Simulation summary

linear response in r2SCAN gives Nb6AlTe [F4132] an electron-phonon coupling λ of 0.99.
linear response in PBEsol predicts that IrCd$_{4}$ [Im$\bar{3}$m] has an electron-phonon coupling λ of 0.52.